With r2SCAN, we obtain for a neutral O vacancy (next to 1 Al and 2 Nb) in AlNbO4 (Pbcn) (48-atom cell) an average outward relaxation of the first-neighbor shell around the defect of 0.052 Å and a greatest distance moved by any host atom of 0.118 Å.
Calculations on a neutral Ge monovacancy (V(Ge)) (site 3 of 3) in Sn5SiGe6 (P31m) (36-atom cell) with PBE yield an average outward relaxation of the first-neighbor shell around the defect of -0.190 Å and a greatest distance moved by any host atom of 0.555 Å.
Calculations on a neutral Nb vacancy in NbSiC2 (P63mc) (32-atom cell) with r2SCAN yield an average outward relaxation of the first-neighbor shell around the defect of 0.113 Å and a greatest distance moved by any host atom of 0.329 Å.
Calculations on neutral Ga on the Nb site (Ga(Nb)) in GaNbC2 (P6_3mc) (32-atom cell) with PBEsol yield an average outward relaxation of the first-neighbor shell around the defect of 0.030 Å and a greatest distance moved by any host atom of 0.187 Å.
Calculations on a neutral Hf monovacancy (V(Hf)) in HfTiTe4 (P-3m1) (24-atom cell) with PBE+D3(BJ) yield an average outward relaxation of the first-neighbor shell around the defect of -0.096 Å and a greatest distance moved by any host atom of 0.097 Å.
With PBE, we obtain for a neutral Y monovacancy (V(Y)) (site 2 of 3) in B-type Y2O3 (30-atom cell) an average outward relaxation of the first-neighbor shell around the defect of 0.196 Å and a greatest distance moved by any host atom of 0.388 Å.
Calculations on a neutral N monovacancy (V(N)) in B1 ScN (54-atom cell) with PBEsol yield an average outward relaxation of the first-neighbor shell around the defect of 0.084 Å and a greatest distance moved by any host atom of 0.084 Å.
With PBEsol, we obtain for a neutral Al vacancy (site 2 of 6) in Al2PAs (Cm) (48-atom cell) an average outward relaxation of the first-neighbor shell around the defect of -0.237 Å and a greatest distance moved by any host atom of 0.341 Å.
Calculations on a neutral Si monovacancy (V(Si)) (site 3 of 4) in SnGeSi4N8 (Pm) (28-atom cell) with PBE yield an average outward relaxation of the first-neighbor shell around the defect of -0.388 Å and a greatest distance moved by any host atom of 1.641 Å.
Calculations on a neutral S monovacancy (V(S)) (next to 6 Mg) in Mg4ZnS5 (C2/m) (30-atom cell) with PBE yield an average outward relaxation of the first-neighbor shell around the defect of -0.061 Å and a greatest distance moved by any host atom of 0.069 Å.
With PBEsol, we obtain for a neutral Rh monovacancy (V(Rh)) in anti-NiAs-type RhB (32-atom cell) an average outward relaxation of the first-neighbor shell around the defect of 0.020 Å and a greatest distance moved by any host atom of 0.067 Å.
With r2SCAN, we obtain for a neutral Cu monovacancy (V(Cu)) in IrCoCuAl3 (P4mm) (24-atom cell) an average outward relaxation of the first-neighbor shell around the defect of -0.030 Å and a greatest distance moved by any host atom of 0.069 Å.
With PBEsol, we obtain for a neutral Fe monovacancy (V(Fe)) in FePtPd2Ni4 (Pmm2) (under -0.5% of biaxial strain in the (010) plane ({100} on the underlying tetragonal axes), 32-atom cell) an average outward relaxation of the first-neighbor shell around the defect of -0.024 Å and a greatest distance moved by any host atom of 0.116 Å.
With rVV10, we obtain for a neutral Sn-on-Ge antisite (site 4 of 4) in SnGe3S2Se2 (Pm) (32-atom cell) an average outward relaxation of the first-neighbor shell around the defect of 0.082 Å and a greatest distance moved by any host atom of 0.114 Å.
Calculations on a neutral O monovacancy (V(O)) (4-fold site) in LaYO3 (P3m1) (30-atom cell) with r2SCAN yield an average outward relaxation of the first-neighbor shell around the defect of -0.001 Å and a greatest distance moved by any host atom of 0.077 Å.
With PBE, we obtain for a neutral Sc vacancy (next to 3 Se and 3 Te) in a sheet of BiSc3Se2Te3S (20-atom cell) (remark: doubtful: the cell, or its vacuum, may be too small for this result) an average outward relaxation of the first-neighbor shell around the defect of 0.266 Å and a greatest distance moved by any host atom of 0.654 Å.